Ti2GaN (space group R3m) by HSE06 (remark: without LO-TO splitting) -> highest Γ-point phonon frequency 612 1/cm
Mg2CdHgZnS5 (space group Cm) by LDA -> formation energy per atom -0.94 eV per atom
Cu5Pd3 (space group Cmmm), +2.4% uniaxial deformation along [001] by LDA -> electronic DOS in a window of about ±0.2 eV centered on the Fermi energy 0.378 states/eV per atom
I2Mg2Se (space group P-3m1) by LDA -> directionally averaged hole effective mass (harmonic mean) 0.483 m0
AlBaMgSn2 (space group I-4m2), +0.75% shear deformation between [001] and [100] by PET-MAD-S 1.6 (machine-learned potential) (remark: without LO-TO splitting) -> highest Γ-point phonon frequency 240 1/cm
YMn2Cd (space group R3m) by PBEsol (remark: doubtful) -> total magnetic moment per atom 0.08 μB/atom
Pb5Se8Sn3 (space group R-3m), same cell size and shape as Cd5Sn3Se8 by r²SCAN -> softest optical mode frequency at q = 0 (negative if unstable) 33.81 1/cm
AuMgRuZr (space group P4mm) by PET-OMat-S (machine-learned potential) -> softest optical mode frequency at q = 0 (negative if unstable) 99.19 1/cm
CaSbSn2 (space group P4/mmm), ε_biax = -3% in the (001) plane by PBEsol -> softest optical mode frequency at q = 0 (negative if unstable) 61.41 1/cm
I4K2LiTl (space group P2/m) by HSE06 -> theoretical smallest direct gap 4.177 eV
Al3Au4Sn (space group Im-3m) by PET-OMat-S (machine-learned potential) (remark: doubtful: the cell is unstable against strain in DFT) -> stiffness matrix element C11 79.94 GPa, stiffness matrix element C12 84.28 GPa, stiffness matrix element C44 -15.78 GPa
GeRu5 (space group P2/m), +2% uniaxial deformation along [010] by r²SCAN -> first-shell Ge bond distance (max.) 2.756 Å, avg. transverse strain εT -0.690 %
AgGa2Zr (space group P4/mmm) by HSE06 -> electronic DOS in a window of about ±0.2 eV centered on the Fermi energy 0.270 states/eV per atom, Fermi velocity averaged over the Fermi surface 7.814 10⁵ m/s
PtAuAg2 (space group P4mm) by HSE06 -> electronic DOS in a window of about ±0.2 eV centered on the Fermi energy 0.304 states/eV per atom, Fermi velocity averaged over the Fermi surface 10.55 10⁵ m/s
RuTa2Ti (space group F-43m), external pressure of 9 GPa by MS2 -> volume per atom 15.4 Å^3/atom
ordered Sn0.625Si0.375 (space group Cm) by LDA -> volume per atom 27.5 Å^3/atom